First-principles data

- PtTe in R-3m, #166: LDA DOS near EF (about ±0.2 eV) 0.489 states/eV per atom, mean Fermi speed 7.814 10⁵ m/s